Calculated properties

| compound | symmetry | case | method | remark | E_surf [J/m^2] |
|---|---|---|---|---|---|
| V7W | R-3m | (0001) facet | r2SCAN meta-GGA | - | 2.58 |
| Fe3NiP2 | P-62m | (0001) facet | r2SCAN meta-GGA | - | 1.84 |
| InO(OH) | Pmn2_1 | (120) facet | r2SCAN meta-GGA | - | 1.04 |
| YFe3Al9 | C2/m | (010) surface | r2SCAN meta-GGA | - | 1.61 |
| Cs2WSe4 | Pnma | (102) surface | r²SCAN+rVV10 | - | 0.23 |
| rhombohedral BiAlO3 | - | (11-20) facet | r²SCAN+rVV10 | perhaps lowered by a distortion | 1.27 |
| TaCu3 | Fm-3m | (211) facet | r2SCAN meta-GGA | - | 2.26 |
| Bi14O20(SO4) | Cm | (010) facet | r²SCAN+rVV10 | - | 0.80 |
| MnIrO4 | I4_1md | (301) facet | r2SCAN meta-GGA | may be polar | 1.74 |
| LiAlTiO4 | Imma | (013) surface | r2SCAN meta-GGA | - | 1.46 |
| V5Si3N | P6_3/mcm | (0001) facet | r2SCAN meta-GGA | - | 2.51 |
| Fe5Ni2 | R-3m | (0001) facet | r2SCAN meta-GGA | - | 2.35 |